Calculated properties

With SevenNet-l3i5+D3(BJ) (machine-learned potential), we obtain for YSc2Al2N5 (space group No. 71) (remark: doubtful: the cell and its end members may not have kept one structure) an alloy formation enthalpy from the Immm parent compounds YSc4N5 and YAl4N5 of 114.3 meV atom⁻¹.